Simulation summary

BaPbFeNbO6 [F-43m] | LDA | magnetic moment 0.46 μB/atom
Ag1 Cu1 F3(100) [Pnma], film 11.1 angstroms in thickness | HISS (remark: doubtful) | magnetic moment 0.20 μB/atom